Simulation summary

Within PBEsol on HSE06 geometries, Va_Ga-In_Ga in gallium nitride (charge 0, spin 3/2, about Cs symmetry, nucleus: In with 4 N at 2.06 to 2.15 Å, part of the defect, 3.22 Å from the atom with the most spin) (remark: the isotropic part lacks core polarization) is found to have an isotropic part of the ¹¹⁵In hyperfine interaction of -30.1 MHz and an axial hyperfine parameter b for indium-115 (with A∥ = a + 2b) of 1.10 MHz. A Mo_In center in cubic indium(III) oxide (charge +2, spin 1/2, on the In site with 6 O at a mean 2.19 Å, about C2 symmetry, nucleus: In with 6 O at 2.11 to 2.29 Å, 3.39 Å from the atom with the most spin, mean of 2 alike) was studied in HSE06 (remark: the isotropic part lacks core polarization), where its isotropic part of the ¹¹⁵In hyperfine interaction equals 200 MHz and its axial hyperfine parameter b for indium-115 (with A∥ = a + 2b) equals 5.17 MHz. In on Sn's site in rutile SnO2 [P42/mnm] (charge 0, spin 1/2, about Cs symmetry, nucleus: In with 6 O at 2.09 to 2.29 Å, part of the defect, 2.29 Å from the atom with the most spin) was studied in HSE06 (remark: the isotropic part lacks core polarization), where its isotropic part of the ¹¹⁵In hyperfine interaction equals -42.9 MHz and its axial hyperfine parameter b for indium-115 (with A∥ = a + 2b) equals -1.59 MHz. Within PBEsol on HSE06 geometries, Va_In-O_P in indium phosphide (charge -1, spin 1/2, about Cs symmetry, nucleus: In with 4 P at 2.55 to 2.57 Å, 2.55 Å from the atom with the most spin) (remark: the isotropic part lacks core polarization) is found to have an isotropic part of the ¹¹⁵In hyperfine interaction of -71.8 MHz and an axial hyperfine parameter b for indium-115 (with A∥ = a + 2b) of -1.40 MHz.